Computed values

[r2SCAN+rVV10 with HSE06 band edges] ScAlN2(010) [Pmc21] [wurtzite (10-10)]/AlF3(01-12) [R-3c], fit 3: valence band lineup (ScAlN2 measured from AlF3) = 7.80 eV, conduction band lineup (ScAlN2 measured from AlF3) = 1.26 eV
[r2SCAN+rVV10 with HSE06 band edges] Immm Na2PtO2(001) on Fm-3m CaF2(110): valence band lineup (Na2PtO2 measured from CaF2) = 5.80 eV, conduction band lineup (Na2PtO2 measured from CaF2) = -0.502 eV
[r2SCAN+rVV10 with HSE06 band edges] P4/nmm ThOSe(001) on Cmce LaOS(201): valence band lineup (ThOSe measured from LaOS) = -0.0239 eV, conduction band lineup (ThOSe measured from LaOS) = -1.23 eV
[r2SCAN+rVV10 with HSE06 band edges] La4Ti3O12(10-14) [R-3]/Si(100) [Fd-3m]: valence band lineup (La4Ti3O12 measured from Si) = -3.31 eV, conduction band lineup (La4Ti3O12 measured from Si) = 0.0702 eV
[r2SCAN+rVV10 with HSE06 band edges] ZrGeO4(001) [I41/a]/ScAlN2(010) [Pmc21] [wurtzite (10-10)]: valence band lineup (ZrGeO4 measured from ScAlN2) = -2.62 eV, conduction band lineup (ZrGeO4 measured from ScAlN2) = -1.01 eV
[r2SCAN+rVV10 with HSE06 band edges] C(111) [Fd-3m]/Tl2PtCl6(111) [Fm-3m]: valence band lineup (C measured from Tl2PtCl6) = 0.322 eV, conduction band lineup (C measured from Tl2PtCl6) = 3.07 eV
[r2SCAN+rVV10 with HSE06 band edges] Mg3NF3(100) [Pm-3m]/GeTe(100) [Fm-3m], fit 2: valence band lineup (Mg3NF3 measured from GeTe) = -3.30 eV, conduction band lineup (Mg3NF3 measured from GeTe) = 1.90 eV
[r2SCAN+rVV10 with HSE06 band edges] MgRh2O4(100) [Fd-3m]/NaBr(100) [Fm-3m]: valence band lineup (MgRh2O4 measured from NaBr) = 1.55 eV, conduction band lineup (MgRh2O4 measured from NaBr) = -0.666 eV
[r2SCAN+rVV10 with HSE06 band edges] Pnna BiTaO4(110) on P3221 SiO2(01-11), fit 2: valence band lineup (BiTaO4 measured from SiO2) = 0.860 eV, conduction band lineup (BiTaO4 measured from SiO2) = -2.79 eV
[r2SCAN+rVV10 with HSE06 band edges] Te(10-10) [P3121]/CdSe(110) [F-43m], fit 2: valence band lineup (Te measured from CdSe) = 1.25 eV, conduction band lineup (Te measured from CdSe) = 0.270 eV
[r2SCAN+rVV10 with HSE06 band edges] GeO2(100) [P42/mnm]/MoSe2(0001) [P63/mmc]: valence band lineup (GeO2 measured from MoSe2) = -3.78 eV, conduction band lineup (GeO2 measured from MoSe2) = -1.43 eV
[r2SCAN+rVV10 with HSE06 band edges] InS(101) [Pnnm]/InN(10-10) [P63mc]: valence band lineup (InS measured from InN) = 1.13 eV, conduction band lineup (InS measured from InN) = 2.33 eV
[r2SCAN+rVV10 with HSE06 band edges] Cc Cu2SiSe3(010) on F-43m ZnTe(110): valence band lineup (Cu2SiSe3 measured from ZnTe) = 0.0460 eV, conduction band lineup (Cu2SiSe3 measured from ZnTe) = -0.575 eV
[r2SCAN+rVV10 with HSE06 band edges] I-4 ZnGa2Se4(001) on Fd-3m Si(100), fit 2: valence band lineup (ZnGa2Se4 measured from Si) = -1.69 eV, conduction band lineup (ZnGa2Se4 measured from Si) = -0.376 eV
[r2SCAN+rVV10 with HSE06 band edges] AlInAs2(112) [P-4m2] [zincblende (110)]/CdSnP2(110) [I-42d], fit 2: valence band lineup (AlInAs2 measured from CdSnP2) = 0.191 eV, conduction band lineup (AlInAs2 measured from CdSnP2) = 0.390 eV
[r2SCAN+rVV10 with HSE06 band edges] Zn2PN3(100) [Cmc21]/TaON(100) [P21/c]: valence band lineup (Zn2PN3 measured from TaON) = -0.0435 eV, conduction band lineup (Zn2PN3 measured from TaON) = 1.09 eV
[r2SCAN+rVV10 with HSE06 band edges] SnO2(110) [P42/mnm]/SrTiO3(110) [Pm-3m]: valence band lineup (SnO2 measured from SrTiO3) = -0.966 eV, conduction band lineup (SnO2 measured from SrTiO3) = -1.45 eV [measured: the interface of SnO2 with SrTiO3: valence band offset 0.85 eV (SrTiO3's edge is the higher)]
[r2SCAN+rVV10 with HSE06 band edges] WSe2(0001) [P63/mmc]/BaF2(111) [Fm-3m]: valence band lineup (WSe2 measured from BaF2) = 3.87 eV, conduction band lineup (WSe2 measured from BaF2) = -3.55 eV
[r2SCAN+rVV10 with HSE06 band edges] I-42m Cu2HgSiTe4(103) on Fd-3m Si(100), fit 2: valence band lineup (Cu2HgSiTe4 measured from Si) = -0.226 eV, conduction band lineup (Cu2HgSiTe4 measured from Si) = -0.648 eV
[r2SCAN+rVV10 with HSE06 band edges] ThO2(111) [Fm-3m]/AlP(111)B [F-43m], fit 3: valence band lineup (ThO2 measured from AlP) = -1.85 eV, conduction band lineup (ThO2 measured from AlP) = 1.92 eV
[r2SCAN+rVV10 with HSE06 band edges] SiSe2(010) [Ibam]/AgInS2(110) [I-42d]: valence band lineup (SiSe2 measured from AgInS2) = -0.329 eV, conduction band lineup (SiSe2 measured from AgInS2) = 0.874 eV
[r2SCAN+rVV10 with HSE06 band edges] HgI2(001) [P42/nmc]/Cs2P3(111) [Fmmm]: valence band lineup (HgI2 measured from Cs2P3) = -1.56 eV, conduction band lineup (HgI2 measured from Cs2P3) = -1.18 eV
[r2SCAN+rVV10 with HSE06 band edges] WS2(0001) [P63/mmc]/Cu2ZnGeSe4(101) [I-42m]: valence band lineup (WS2 measured from Cu2ZnGeSe4) = 0.302 eV, conduction band lineup (WS2 measured from Cu2ZnGeSe4) = 1.01 eV
[r2SCAN+rVV10 with HSE06 band edges] LiTa3O8(110) [C2/c]/NaBr(110) [Fm-3m]: valence band lineup (LiTa3O8 measured from NaBr) = -1.27 eV, conduction band lineup (LiTa3O8 measured from NaBr) = -1.70 eV
[r2SCAN+rVV10 with HSE06 band edges] Cu2O(111) [Pn-3m]/Ag2SO4(001) [Fddd]: valence band lineup (Cu2O measured from Ag2SO4) = 1.67 eV, conduction band lineup (Cu2O measured from Ag2SO4) = 0.464 eV
[r2SCAN+rVV10 with HSE06 band edges] Fm-3m CsF(100) on Fm-3m PbS(100): valence band lineup (CsF measured from PbS) = -3.99 eV, conduction band lineup (CsF measured from PbS) = 2.91 eV
[r2SCAN+rVV10 with HSE06 band edges] AcOBr(001) [P4/nmm]/BaSnO3(100) [Pm-3m]: valence band lineup (AcOBr measured from BaSnO3) = -1.57 eV, conduction band lineup (AcOBr measured from BaSnO3) = 1.03 eV
[r2SCAN+rVV10 with HSE06 band edges] R-3c GaBO3(10-11) on I4/mmm Sr4P2O(001), fit 2: valence band lineup (GaBO3 measured from Sr4P2O) = -4.77 eV, conduction band lineup (GaBO3 measured from Sr4P2O) = -0.372 eV
[r2SCAN+rVV10 with HSE06 band edges] BeTe(110) [F-43m]/GeSe(100) [Pnma]: valence band lineup (BeTe measured from GeSe) = -0.662 eV, conduction band lineup (BeTe measured from GeSe) = 0.390 eV
[r2SCAN+rVV10 with HSE06 band edges] P-4m2 Si3Ge(112) [diamond structure (110)] on Pmc21 AlGaN2(100) [wurtzite (11-20)]: valence band lineup (Si3Ge measured from AlGaN2) = 2.33 eV, conduction band lineup (Si3Ge measured from AlGaN2) = -1.23 eV
[r2SCAN+rVV10 with HSE06 band edges] ZnPdF6(01-12) [R-3]/IrF3(01-12) [R-3c]: valence band lineup (ZnPdF6 measured from IrF3) = -2.29 eV, conduction band lineup (ZnPdF6 measured from IrF3) = -1.62 eV
[r2SCAN+rVV10 with HSE06 band edges] GaAs(110) [F-43m]/ScAlN2(110) [Pmc21] [wurtzite (10-10)]: valence band lineup (GaAs measured from ScAlN2) = 1.83 eV, conduction band lineup (GaAs measured from ScAlN2) = -1.07 eV